Simulation summary

ScYCs$_{2}$Se$_{4}$ (P$\bar{3}$m1), constrained to the Cs$_{2}$YScS$_{4}$ lattice / LDA / calculated smallest direct gap 2.009 eV
Ga$_{2}$Ca$_{2}$O$_{5}$ (Ima2), (001) biaxial strain, ε$_{∥}$ = +2%, ε$_{⊥}$ = 0 / evGW0@r2SCAN / calculated smallest direct gap 4.054 eV